| formula | case | functional | remark | transition-state destabilization relative to the clean surface, both energies referenced to the gas (positive = less stable) [eV] |
|---|---|---|---|---|
| the reaction MoO2(acac)2* → MoO2(CH3C(O)CHC(CH2)O)(acac)* + H* on Mo(321) precovered with 1.2 acac per nm² | 1.67 nm² cell, acac: acetylacetonate | rev-vdW-DF2 | this method missed its lab check on clean surfaces' barriers; the clean surface was searched harder than the layer; it binds differently on the clean surface | 1.34 |
| H₂O* → OH* + H* on Ru(0001) already carrying 5.9 × 10¹⁴ C₂H₅/cm² | lateral cell area: 1.02 nm² | r²SCAN+rVV10//rev-vdW-DF2 | the same calculation in rev-vdW-DF2 missed its lab check on clean surfaces' barriers; it binds differently on the clean surface | 0.22 |
| reaction Rh(CH2CHCHCH2)(Cp)* → Rh(Cp)* + CH2CHCHCH2* on Rh(211) precovered with 7.9 NH per nm² | lateral cell area: 1.78 nm² | rev-vdW-DF2 | this method missed its lab check on clean surfaces' barriers; it binds differently on the clean surface | 3.45 |
| reaction NiCp(NO)* → Ni(Cp)* + NO* on Ni-terminated δ-Ni2Si(100) (axes b < a < c) precovered with 5.7 CH3 per nm² | lateral cell area: 1.05 nm² | rev-vdW-DF2 | this method missed its lab check on clean surfaces' barriers; the layer rearranges into a higher form than its reference, and a lower one may exist; DFT didn't follow the whole path; it binds differently on the clean surface | 1.68 |
| the reaction N2O* → N2* + O* on Ir(111) precovered with 9.7 O per nm² | 1.03 nm² cell | RPBE//rev-vdW-DF2 | the layer rearranges into a higher form than its reference, and a lower one may exist; the search may have missed a lower arrangement of the layer; it binds differently on the clean surface | 1.20 |
| reaction AlH3(N(CH3)3)* → AlH2(N(CH3)3)* + H* on Al-terminated Al3Ti(110) precovered with 15.0 F per nm² | lateral cell area: 1.4 nm² | optB88-vdW//rev-vdW-DF2 | the same calculation in rev-vdW-DF2 missed its lab check on clean surfaces' barriers; the layer has a lower arrangement that the search missed; the barrier may be far too high, as the path may not begin at the reactant's lowest pose; the surface itself rearranges; counts from the reactant's rearranged layer; the top may be too high, as its layer is in a higher form than the reactant's; may include a further rebuilding of the surface; it binds differently on the clean surface | 1.22 |
| the reaction Ni(CH2CHCH2)(Cp)* → Ni(CH2CCH2)(Cp)* + H* on Si-terminated NiSi2(111) precovered with 7.8 Cl per nm² | 1.15 nm² cell | rev-vdW-DF2 | this method missed its lab check on clean surfaces' barriers; the surface itself rearranges; the layer rearranges into a higher form than its reference, and a lower one may exist; it binds differently on the clean surface; the clean surface's value is doubtful | 3.06 |
| the reaction Si3H8* + Cl* → SiH3SiH2SiH2* + HCl* on Co/Si-terminated CoSi(100) precovered with 8.5 Cl per nm² | 1.17 nm² cell | r²SCAN+rVV10//rev-vdW-DF2 | the same calculation in rev-vdW-DF2 missed its lab check on clean surfaces' barriers; the barrier may be too high, as the path starts above the reactants' lowest state; the surface itself rearranges; the layer rearranges into a higher form than its reference, and a lower one may exist; the slab's lower magnetic state isn't used; it binds differently on the clean surface | 5.87 |